Simulation summary

With r2SCAN, we obtain for the (010) surface of Ti3CSe in Cmcm (remark: on the first side of (010), with the saddle 0.35 eV below the gas) a barrier to splitting gaseous H2 in r2SCAN of 0 eV.

With r2SCAN, we obtain for HfO₆Si₂ in Ibam a volume of 16.3 Å³ per atom.

With vdW-DF3-opt2, we obtain for ZnSb4Te7 in P-3m1 a magnetic moment of 0.00 μB per atom.

Calculations on the (112) surface of Ta4GaSi in P4/mcc with r2SCAN yield a work function of 4.10 eV.